Calculations on a substitutional Pb impurity at the Cd site in CdMg3Te4 in P-43m, No. 215 (ordered alloy) with HSE06 hybrid DFT yield a nearest-neighbour distance d_NN of Pb (neighbour: Te), charge +2 of 2.88 angstrom, a Pb displacement from the ideal lattice site, charge state +2 of 0.00 angstrom, a nearest-neighbour distance d_NN of Pb (neighbour: Te), charge +1 of 2.97 angstrom, a Pb displacement from the ideal lattice site, charge state +1 of 0.00 angstrom, a nearest-neighbour distance d_NN of Pb (neighbour: Te), charge 0 of 3.07 angstrom and a Pb displacement from the ideal lattice site, charge state 0 of 0.01 angstrom.